Task: estimate the r2SCAN result for tetragonal Mg2ZnO3 (space group P4/nmm) (uniaxial ε_[100] = +3%, ε_⊥ = 0).
Answer: strain energy per atom 8.199 meV per atom and uniaxial stress (+ tensile, − compressive) 9.345 GPa

Q: What does TM give for tetragonal AlBAs2 (space group P-4m2) ((001)-plane biaxial strain: -0.5%)?
A: The strain energy per atom is 0.502 meV per atom and the average in-plane stress (σ_xx + σ_yy)/2 (tensile > 0) is -0.893 GPa.

Q: What does PBEsol give for tetragonal SnGe6Si (space group I-4) ((001)-plane biaxial strain: +1%)?
A: The strain energy per atom is 1.709 meV per atom and the average in-plane stress (σ_xx + σ_yy)/2 (tensile > 0) is 1.130 GPa.

Task: estimate the rVV10 result for α-tin selenide (-0.8% [100] uniaxial strain).
Answer: strain energy per atom 0.264 meV per atom and uniaxial stress (+ tensile, − compressive) -0.364 GPa

Q: What does r²SCAN+rVV10 give for rhombohedral germanium selenide (space group R-3m) (sheared by +2.4% between the [1-100] and [11-20] axes)?
A: The strain energy per atom is 1.888 meV per atom and the σ_shear is 1.054 GPa.

Q: What does PBEsol give for orthorhombic HfSnO4 (space group Cmmm) ((100)-plane biaxial strain: -0.75%)?
A: The strain energy per atom is 2.471 meV per atom and the average in-plane stress (σ_xx + σ_yy)/2 (tensile > 0) is -4.114 GPa.

Q: What does PBEsol give for CaFe2O4-type strontium indate (-3% biaxial (010) strain at constant perpendicular cell length) (remark: doubtful: two programs disagree under PBEsol)?
A: The strain energy per atom is 24.88 meV per atom.

Task: estimate the r²SCAN+rVV10 result for rhombohedral GeSb2S2Te2 (space group R3m) (sheared by +1.2% between the [11-20] and [0001] axes).
Answer: strain energy per atom 0.267 meV per atom and σ_shear 0.260 GPa

Q: What does r²SCAN+D3(BJ) give for c-zirconium(IV) nitride ((110)-plane biaxial strain: +1%)?
A: The strain energy per atom is 2.667 meV per atom and the average in-plane stress (σ_xx + σ_yy)/2 (tensile > 0) is 3.775 GPa.

Task: estimate the rMS-RPBEl result for wurtzite GaN (space group P63mc) (+1.2% uniaxial strain along [11-20]).
Answer: strain energy per atom 1.114 meV per atom and uniaxial stress (+ tensile, − compressive) 2.946 GPa

Q: What does LDA give for trigonal CaMg2Sb2 (space group P-3m1) ((0001)-plane biaxial strain: +2%)?
A: The strain energy per atom is 6.045 meV per atom and the average in-plane stress (σ_xx + σ_yy)/2 (tensile > 0) is 1.948 GPa.

Q: What does HSE06 give for AgSnSb (space group F-43m) (+1.5% uniaxial strain along [001])?
A: The strain energy per atom is 0.928 meV per atom and the uniaxial stress (+ tensile, − compressive) is 0.738 GPa.